First-principles data

| Crystal | Space group | Method | Result |
|---|---|---|---|
| VO2 | Cc, monoclinic | r²SCAN+U | electron effective mass along b 1.2 m0; effective electron mass m*_e (∥ [10−1]) 1.6 m0; effective electron mass at 26° to the [101] direction 36 m0 |
| FeMo3S4 | P-1 | r2SCAN meta-GGA | effective electron mass at 30° to the b* axis 2.4 m0; electron m* at 51° relative to the a axis 11 m0; electron mass 39° off the c-axis 13 m0 |
| RbLiMg(BH4)4 | Aea2, orthorhombic | r2SCAN meta-GGA | electron effective mass along b 0.85 m0; electron mass parallel to the a-axis 0.89 m0; m_e* along c 3.1 m0 |
| Sillén X1 phase BaBiO2Br | - | r2SCAN meta-GGA | m_e* along c 0.48 m0; electron mass parallel to the a-axis 0.88 m0; electron effective mass along b 1.9 m0 |